Q: What does DFT-PBEsol give for Ba2Ag [I4/mmm]?
A: The average volume per atom is 40.2 Å3/atom.

Q: What does SOGGA give for Ga5AsSb4 [Cm] (remark: doubtful: the gap is so narrow that the bands may be crossed or inverted)?
A: The calculated direct gap Eg,dir is 0.081 eV.
In the lab, GaAs0.2Sb0.8 (alloy, F-43m) shows a band gap of 0.68 eV (polycrystal, 300 K, optical).

Task: estimate the PET-MAD-S 1.6 (machine-learned potential) result for SrK2SiS3Se [P1].
Answer: formation energy -1.53 eV per atom

Q: What does PET-OMat-S (machine-learned potential) give for Nb6NiPt [Pm-3]?
A: The Voigt–Reuss–Hill shear modulus is 81.00 GPa, the E_VRH is 212.0 GPa, the elastic constant C11 is 348.5 GPa, the elastic constant C12 is 102.8 GPa, the elastic constant C44 is 60.91 GPa and the Poisson's ratio (Hill) is 0.309.

Q: What does DFT-HSE06 give for TaNb2Ru [F-43m] (remark: doubtful: it includes the strain energy of another functional's geometry)?
A: The formation energy is -0.32 eV per atom.

Q: What does DFT-PBEsol give for In4Si3GeO14 [Pm]?
A: The average volume per atom is 12.0 Å3/atom.

Q: What does DFT-r2SCAN give for BeMg3SeTe3 [Cm]?
A: The mean Te–neighbor distance (4 nearest neighbors) is 2.711 Å.

Task: estimate the DFT-r2SCAN result for Cd3SeC3 [P-6m2].
Answer: average volume per atom 16.6 Å3/atom